Computed values

Crystal  Space group  System  Theory  H2O adsorption energy from a machine learning potential (structure relaxed with that potential, not DFT) [eV]  NH3 adsorption energy from a machine learning potential (structure relaxed with that potential, not DFT) [eV]  E_ads(H2O) − E_ads(NH3) (MLIP energies, MLIP-relaxed geometry, no DFT relaxation) [eV]
MnCo6Ni6B  #148  (13-41) face, slab: large  learned potential, on a structure that it relaxed and DFT didn't  -0.61  -1.41  0.80
tungsten trioxide  #147  (10-10) face  learned potential, on a structure that it relaxed and DFT didn't  -1.22  -1.77  0.55
Ni8Pt8B  #139  (111) face, slab: large  learned potential, on a structure that it relaxed and DFT didn't  -0.77  -1.63  0.86
Ir8Ge7B  #6  (021) face, slab: large  learned potential, on a structure that it relaxed and DFT didn't  -0.44  -0.96  0.52